With HSE, we obtain for the neutral H interstitial in Au$_{6}$AgSn (space group No. 187) (24-atom cell, from the pure elements) (remark: doubtful: it includes the strain energy of another functional's geometry) a formation energy of 1.03 eV.

With SCAN, we obtain for the neutral Li interstitial in TiSi$_{3}$C$_{4}$ (space group No. 38) (64-atom cell, from the pure elements) (remark: doubtful: it includes the strain energy of another functional's geometry) a formation energy of 1.10 eV.

With MACE-MPA-0 (machine-learned potential), we obtain for a neutral Ru-on-Y antisite in YRuPO (space group No. 129) (32-atom cell, from the pure elements) a formation energy of 8.15 eV.

Calculations on a neutral Te-on-Pb antisite (site 4 of 4) in Pb8STe7 (space group P-1) (32-atom cell, from the pure elements) with PET-OMat-S (machine-learned potential) yield a formation energy of 1.60 eV.

With GAM, we obtain for a neutral Li vacancy in LiBaBi (space group No. 129) (24-atom cell, from the pure elements) a formation energy of 0.72 eV.

Calculations on a neutral O vacancy (3-fold site) in BiVO$_{4}$ (space group No. 52) (48-atom cell, from the pure elements) with GGA-PBEsol yield a formation energy of 3.53 eV.

With rMS-RPBEl, we obtain for a neutral P vacancy in B$_{4}$N$_{3}$P (space group No. 38) (64-atom cell, from the pure elements) (remark: doubtful: it includes the strain energy of another functional's geometry) a formation energy of 0.72 eV.

Calculations on a neutral H vacancy (1-fold site) in BaMg$_{2}$FeH$_{8}$ (space group No. 164) (36-atom cell, from the pure elements) with r²SCAN+rVV10 yield a formation energy of 1.47 eV.

With GGA-PBEsol, we obtain for a neutral Rh-on-Si antisite in NbRh$_{5}$Si (space group No. 123) (28-atom cell, from the pure elements) a formation energy of 5.13 eV.

Calculations on a neutral Sr vacancy (next to 5 Ga and 3 Pd) in Sr$_{3}$PdGa$_{3}$ (space group No. 2) (28-atom cell, from the pure elements) with HSE (remark: doubtful: it includes the strain energy of another functional's geometry) yield a formation energy of 2.06 eV.

Calculations on a neutral Zr vacancy (13-fold site) in Zr$_{6}$IrSb$_{2}$ (space group No. 157) (27-atom cell, from the pure elements) with GGA-PBEsol yield a formation energy of 2.92 eV.

With GGA-PBEsol, we obtain for a neutral Ti vacancy (next to 1 F and 5 O) in Pb$_{2}$Ti$_{4}$O$_{9}$F$_{2}$ (space group No. 12) (34-atom cell, from the pure elements) (remark: doubtful) a formation energy of 14.19 eV.